Simulation summary

With PBE, we obtain for orthorhombic hafnium vanadium oxide HfVO4 [#26] ([001] axis strained by +1%, remaining dimensions unchanged) a mean density of states in a window of roughly ±0.4 eV centred on E_F of 0.193 states/eV per atom, a spin polarisation in the vicinity of the Fermi level of 83.65 % and a maximum site-projected spin moment of 1.131 μ_B.
With r2SCAN+D3(BJ), we obtain for orthorhombic niobium tungsten sulfide NbW3S8 [#44] ((010)-plane biaxial strain: -1%) a mean density of states in a window of roughly ±0.4 eV centred on E_F of 0.251 states/eV per atom, a strain-induced change in total energy of 3.567 meV/atom and a mean in-plane normal stress in the tension-positive convention of -3.058 GPa.
With r2SCAN+rVV10, we obtain for monoclinic ordered W0.25Mo0.75Te2 [#6] ((001)-plane biaxial strain: -2%) a mean density of states in a window of roughly ±0.4 eV centred on E_F of 0.286 states/eV per atom.
Calculations on orthorhombic hafnium titanium vanadium selenide HfTi2VSe8 [#47] with PBE yield a mean density of states in a window of roughly ±0.4 eV centred on E_F of 0.440 states/eV per atom, a spin polarisation in the vicinity of the Fermi level of 51.29 % and a maximum site-projected spin moment of 1.267 μ_B.
With PBE+D3(BJ), we obtain for trigonal niobium tungsten molybdenum sulfide NbW2MoS8 [#156] ((0001)-plane biaxial strain: +1%) (remark: doubtful) a mean density of states in a window of roughly ±0.4 eV centred on E_F of 0.188 states/eV per atom.
With RPBE, we obtain for PdSe [P42/m] a mean density of states in a window of roughly ±0.4 eV centred on E_F of 0.242 states/eV per atom.
Calculations on tetragonal Mn2Sb [P4/nmm] (-1.6% biaxial strain in the (001) plane) with PBE yield a mean density of states in a window of roughly ±0.4 eV centred on E_F of 0.831 states/eV per atom, a maximum site-projected spin moment of 3.203 μ_B, a strain-induced change in total energy of 4.519 meV/atom and a mean in-plane normal stress in the tension-positive convention of -2.970 GPa. As measured, unstrained Mn2Sb (Cu2Sb type, P4/nmm) has an ordered moment of 3.87 μB (for Mn, site M(II)).
Calculations on trigonal intermetallic Ti2Ni2Cu2Al9 [#156] (+2.25% [0001]/[11-20] shear strain) with PBEsol yield a mean density of states in a window of roughly ±0.4 eV centred on E_F of 0.472 states/eV per atom, a strain-induced change in total energy of 1.570 meV/atom and a shearing stress (τ) of 1.465 GPa.
Calculations on Zr10CrSb5 [I422] with r²SCAN yield a mean density of states in a window of roughly ±0.4 eV centred on E_F of 0.742 states/eV per atom.
With rSCAN, we obtain for monoclinic ordered Zr0.125Ti0.875N [#12] a mean density of states in a window of roughly ±0.4 eV centred on E_F of 0.390 states/eV per atom.
With GFN1-xTB (tight binding), we obtain for Si6CGe5 [P3m1] (+3% biaxial strain in the (0001) plane, other dimensions held) a mean density of states in a window of roughly ±0.4 eV centred on E_F of 0.100 states/eV per atom, a strain-induced change in total energy of 24.74 meV/atom and a mean in-plane normal stress in the tension-positive convention of 5.721 GPa.
Calculations on orthorhombic InB7P8 [#25] (pressure: 6 GPa) with r2SCAN+D3(BJ) yield a mean density of states in a window of roughly ±0.4 eV centred on E_F of 0.084 states/eV per atom.